DFT results

rock-salt CdS (110) surface, thickness t = 17.2 Å
functional: WC
remark: doubtful: it includes the strain energy of another functional's geometry
surface energy: 0.72 J/m2

layered LiMoO₂ (11-20) surface [R-3m], thickness t = 6.9 Å
functional: PET-MAD-S 1.6 (machine-learned potential)
surface energy: 1.68 J/m2

SnGe₂SeTe₂ (11-20) surface [P3m1], thickness t = 8.4 Å
functional: PBE
surface energy: 0.21 J/m2

ordered AlP₀.₂As₀.₈ (11-20) surface [R3m], thickness t = 4.0 Å
functional: rev-vdW-DF2
remark: doubtful: it includes the strain energy of another functional's geometry
surface energy: 0.76 J/m2